Calculated properties

At the GGA-PBE level, RuAl2 (P-3m1) (constrained to the CoAl2 lattice) (remark: doubtful: differences from other cells or methods may come from unequal k-meshes, smearings or other settings) shows a frequency of the lowest Γ-point optical mode (negative values denote imaginary frequencies) of 186.2 cm^-1.